First-principles data

HSE06 run on tetragonal AlGaSe5 (I-4) finished: calculated band gap = 2.4 eV
MS0 run on rhombohedral In3Al2P3As2 (R3m) finished: volume = 25 Å³/atom
r2SCAN run on La2Ru3Mn (R-3m) finished: formation energy = -0.2 eV/atom
PBEsol run on tetragonal SrZn2GaSi (I4mm) finished: calculated band gap = 0.0 eV
PET-MAD-S 1.6 (machine-learned potential) run on trigonal In5Cu (P-3m1) finished: elastic constant C44 = 1.90 GPa, Poisson's ratio (Hill average) = 0.478, longitudinal speed of sound in a polycrystal = 2.476 km/s, transverse speed of sound in a polycrystal = 0.508 km/s, elastic Debye temperature = 60.61 K
r2SCAN run on orthorhombic CaMgCd2O4 (Cmmm) (remark: doubtful) finished: hole mass (harmonic mean over directions) = 0.726 m_e
PBEsol run on GaAlBP3 (P3m1) finished: elastic constant C13 = 51.81 GPa, elastic constant C33 = 241.9 GPa, elastic constant C44 = 52.10 GPa, Poisson's ratio (Hill average) = 0.248, Vickers hardness (empirical estimate) = 9.081 GPa, longitudinal speed of sound in a polycrystal = 7.479 km/s
SOGGA run on In3BAs3Sb (Pm) finished: shear modulus (Hill average) = 22.02 GPa, Young's modulus (Hill average) = 58.76 GPa, Poisson's ratio (Hill average) = 0.334, Vickers hardness (empirical estimate) = 3.325 GPa, longitudinal speed of sound in a polycrystal = 3.917 km/s, transverse speed of sound in a polycrystal = 1.954 km/s